{"formula": "K2Ti2S5", "sg": "C2/c", "xc": "r2SCAN", "energy above hull [meV/atom]": 26, "cohesive energy [eV/atom]": 4.42, "density [g/cm³]": 2.54}
{"formula": "Ca2PuN2", "sg": "R-3m", "xc": "r²SCAN+rVV10", "nearest neighbours (Pu–N) [Å]": 2.44, "nearest neighbours (Ca–N) [Å]": 2.47}
{"formula": "La2AgIn2", "sg": "No. 12", "xc": "r2SCAN", "absorption of a small sphere in water (400 to 700 nm) [μm²/μm³]": 22, "absorption of a small sphere in water (700 to 1350 nm) [μm²/μm³]": 6.3}
{"formula": "LaCoIn2", "sg": "Cmcm", "xc": "r2SCAN", "nearest neighbours (La–Co) [Å]": 2.25, "nearest neighbours (Co–In) [Å]": 2.79}